Calculated properties

CuBa2TeO6 (No. 2); r²SCAN and HSE06; largest ω$_{LO}$ among the polar modes 720 cm^-1
SrCa3Te4 (Cmmm); r²SCAN+rVV10; Sr rms displacement from equilibrium along a, ⟨u_a²⟩^(1/2), at 298 K 0.104 angstrom; root-mean-square displacement of strontium atoms along b at 298 K 0.105 angstrom; root-mean-square displacement of strontium along the c axis at 298 K 0.102 angstrom; Ca rms displacement from equilibrium along a, ⟨u_a²⟩^(1/2), at 298 K 0.110 angstrom; root-mean-square displacement of calcium atoms along b at 298 K 0.111 angstrom; root-mean-square displacement of calcium along the c axis at 298 K 0.110 angstrom
Ag2BiScS4 (P2/m), holes; HSE06 + SOC; Seebeck coefficient S at room temperature and doping concentration 1e+18 cm⁻³ 367 uV/K; Seebeck coefficient S at room temperature and doping concentration 1e+19 cm⁻³ 186 uV/K; Seebeck coefficient S at room temperature and doping concentration 1e+20 cm⁻³ 109 uV/K; Seebeck coefficient S at room temperature and doping concentration 1e+21 cm⁻³ 48 uV/K
KAg$_{2}$PS$_{4}$ (I-42m, no. 121); r2SCAN; vibrational Helmholtz energy A$_{vib}$ at 50 K 35 meV/atom; vibrational Helmholtz energy A$_{vib}$ at 100 K 30 meV/atom; vibrational Helmholtz energy A$_{vib}$ at 200 K 7 meV/atom; vibrational Helmholtz energy A$_{vib}$ at 298 K -26 meV/atom; vibrational Helmholtz energy A$_{vib}$ at 600 K -167 meV/atom; vibrational Helmholtz energy A$_{vib}$ at 1000 K -413 meV/atom
YP$_{5}$ (P2$_{1}$/m, no. 11), conduction-band electrons; HSE06 + SOC; Seebeck coefficient S at room temperature and doping concentration 1e+18 cm⁻³ -424 uV/K; Seebeck coefficient S at room temperature and doping concentration 1e+19 cm⁻³ -229 uV/K; Seebeck coefficient S at room temperature and doping concentration 1e+20 cm⁻³ -71 uV/K
Gd$_{3}$AlO$_{6}$ (Cmc2$_{1}$, no. 36), T = 600 K; r2SCAN; 50% thermal conductivity accumulation frequency 54 cm^-1; 90% thermal conductivity accumulation frequency 222 cm^-1
Ba3SiO5 (P-43m); r2SCAN (remark: signs depend on the cell's orientation); second-order NLO tensor element d$_{14}$ 5.13 pm/V
Ga7S10 (R32); r2SCAN; vibrational Helmholtz energy A$_{vib}$ at 50 K 42 meV/atom; vibrational Helmholtz energy A$_{vib}$ at 100 K 39 meV/atom; vibrational Helmholtz energy A$_{vib}$ at 200 K 24 meV/atom; vibrational Helmholtz energy A$_{vib}$ at 298 K -1 meV/atom; vibrational Helmholtz energy A$_{vib}$ at 600 K -118 meV/atom; vibrational Helmholtz energy A$_{vib}$ at 1000 K -331 meV/atom
adamite (Zn$_{2}$(AsO$_{4}$)(OH)); r2SCAN; average on-site force constant of Zn 153 N/m; average on-site force constant of H 286 N/m; average on-site force constant of As 777 N/m; average on-site force constant of O 289 N/m
zinc blende BeO, T = 300 K; r2SCAN; 50% thermal conductivity accumulation frequency at 100 nm grain size 414 cm^-1; 90% thermal conductivity accumulation frequency at 100 nm grain size 584 cm^-1
BiNbO$_{4}$ (Pnna, no. 52); r2SCAN; centroid of the Bi-projected phonon DOS 106 cm^-1; centroid of the Nb-projected phonon DOS 252 cm^-1; centroid of the O-projected phonon DOS 407 cm^-1
Sr$_{2}$AgCuO$_{4}$ (P4/mmm, no. 123); r2SCAN; centroid of the Ag-projected phonon DOS 141 cm^-1; centroid of the Sr-projected phonon DOS 137 cm^-1; centroid of the Cu-projected phonon DOS 235 cm^-1; centroid of the O-projected phonon DOS 329 cm^-1
Ag$_{2}$SiS$_{3}$ (Cmc2$_{1}$, no. 36); r2SCAN; refractive index for light polarized along the a axis 2.445; refractive index n$_{b}$ (E ∥ b) 2.494; n (E ∥ c) 2.517
Bi$_{2}$Mg$_{4}$O$_{9}$ (P-3c1, no. 165), T = 600 K; r2SCAN; single-grain lattice thermal conductivity κ$_{l}$ (a axis, 100 nm grain) 2.7 W/mK; intragrain lattice thermal conductivity along b for a grain size of 100 nm 2.7 W/mK; intragrain lattice thermal conductivity along c for a grain size of 100 nm 2.6 W/mK
Hf$_{2}$C (Fd-3m, no. 227); PBEsol + SOC; unscreened plasma frequency 2.9 eV; Fermi-surface rms of the electron group velocity 0.41 ×10⁶ m/s; logarithmic average phonon frequency ω$_{log}$ 20 meV; Allen–Dynes root-mean-square phonon frequency ω$_{2}$ 36 meV; electron-phonon coupling constant λ times mean square phonon energy 200 meV²; λ-weighted median phonon energy 18 meV
Fe2P-type Pt$_{2}$Ge; r2SCAN; Δa/a (%) per 1% ΔV/V 0.26; percent change in lattice parameter c per 1% change in volume 0.47
Ti(AsO4)F (C2/c), holes; r²SCAN + SOC; Seebeck coefficient S at T = 600 K and doping concentration 1e+18 cm⁻³ 754 uV/K; Seebeck coefficient S at T = 600 K and doping concentration 1e+19 cm⁻³ 556 uV/K; Seebeck coefficient S at T = 600 K and doping concentration 1e+20 cm⁻³ 360 uV/K; Seebeck coefficient S at T = 600 K and doping concentration 1e+21 cm⁻³ 179 uV/K
Ho$_{2}$Te$_{4}$O$_{11}$ (C2/c, no. 15), T = 600 K; r2SCAN; median group velocity of heat-carrying phonons along the direction of lowest thermal conductivity 1.5 km/s; κ-weighted median phonon lifetime for transport along the least conductive direction 6.3 ps
PtGeS$_{4}$ (C2/m, no. 12), T = 300 K; r²SCAN+rVV10; percentage ratio of third-order to harmonic forces under classical thermal sampling 13; Γ$_{4ph}$ as a percentage of Γ$_{total}$ for heat-carrying phonons 3; coherence contribution to lattice thermal conductivity in percent 0.00
Sc$_{2}$Hf$_{3}$N$_{4}$ (P-3m1, no. 164); r2SCAN; average on-site force constant of Sc 222 N/m; average on-site force constant of Hf 239 N/m; average on-site force constant of N 201 N/m
Cs3AlO3 (P21/c); r2SCAN; phonon cutoff frequency 780 cm^-1; highest long-wavelength LO phonon frequency ω$_{LO}$ 780 cm^-1; average phonon frequency ⟨ω⟩ 248 cm^-1; Θ$_{D}$ from the first moment of the phonon DOS 475 K; max. phononic bandgap width 81 cm^-1; ZPE 46.0 meV/atom
SrRh$_{2}$(P$_{2}$O$_{7}$)$_{2}$ (P-1, no. 2); r2SCAN; E$_{form}$ -2.2 eV per atom
ZrSi2O6 (C2/c), electrons; HSE06 + SOC (remark: The electrons are so heavy that they may hop rather than move in bands, which the calculation assumes); Seebeck coefficient S at T = 600 K and doping concentration 1e+18 cm⁻³ -816 uV/K; Seebeck coefficient S at T = 600 K and doping concentration 1e+19 cm⁻³ -618 uV/K; Seebeck coefficient S at T = 600 K and doping concentration 1e+20 cm⁻³ -420 uV/K; Seebeck coefficient S at T = 600 K and doping concentration 1e+21 cm⁻³ -219 uV/K
V$_{6}$O$_{5}$F$_{19}$ (Cm, no. 8); r²SCAN+U+rVV10 and HSE06 (remark: signs depend on the cell's orientation); piezoelectric stress coefficient e$_{31}$ 1.65 C/m²; piezoelectric stress coefficient e$_{32}$ 0.03 C/m²; piezoelectric stress coefficient e$_{33}$ 1.40 C/m²; piezoelectric stress coefficient e$_{35}$ 0.61 C/m²
RbGaPH (P3m1, no. 156), T = 300 K; r2SCAN; 50% thermal conductivity accumulation frequency 50 cm^-1; 90% thermal conductivity accumulation frequency 136 cm^-1
marcasite-type RuTe$_{2}$ (Pnnm, no. 58); r2SCAN; largest ω$_{LO}$ among the polar modes 267 cm^-1
MgCoP$_{4}$O$_{12}$ (C2/c, no. 15); r²SCAN+U; P rms displacement from equilibrium along a, ⟨u_a²⟩^(1/2), at 298 K 0.074 angstrom; root-mean-square displacement of phosphorus atoms along b at 298 K 0.070 angstrom; root-mean-square displacement of phosphorus along the c axis at 298 K 0.077 angstrom; O rms displacement from equilibrium along a, ⟨u_a²⟩^(1/2), at 298 K 0.097 angstrom; root-mean-square displacement of oxygen atoms along b at 298 K 0.101 angstrom; root-mean-square displacement of oxygen along the c axis at 298 K 0.099 angstrom
Mn3Sb2O4I4 (Cmce); r²SCAN+U+rVV10 and HSE06; static dielectric constant 12
Cs$_{2}$ZrSe$_{3}$ (Cmcm, no. 63), T = 300 K; r²SCAN+rVV10; median mean free path of heat carriers 3.1 nm; median v$_{g}$ of heat-carrying phonons 1.7 km/s; median relaxation time τ of the heat carriers 1.3 ps
Bi$_{7}$Ta$_{3}$O$_{18}$ (P1, no. 1); r2SCAN; strongest IR peak position 139 cm^-1; intensity of the strongest IR band 2328 km/mol; infrared intensity sum 42383 km/mol; largest ω$_{LO}$ among the polar modes 910 cm^-1
wurtz-stannite Li$_{2}$CdSnS$_{4}$; r2SCAN; Li rms displacement from equilibrium along a, ⟨u_a²⟩^(1/2), at 298 K 0.147 angstrom; root-mean-square displacement of lithium atoms along b at 298 K 0.149 angstrom; root-mean-square displacement of lithium along the c axis at 298 K 0.153 angstrom; Cd rms displacement from equilibrium along a, ⟨u_a²⟩^(1/2), at 298 K 0.126 angstrom; root-mean-square displacement of cadmium atoms along b at 298 K 0.139 angstrom; root-mean-square displacement of cadmium along the c axis at 298 K 0.137 angstrom
rock-salt CsBr (Fm-3m); r²SCAN+rVV10 and r²SCAN; strongest IR peak position 81 cm^-1; intensity of the strongest IR band 86.2 km/mol; infrared intensity sum 86.2 km/mol; largest ω$_{LO}$ among the polar modes 113 cm^-1 [experiment: CsBr (Pm-3m): zone-centre LO phonon 112 cm⁻¹ (infrared reflectivity oscillator fit)]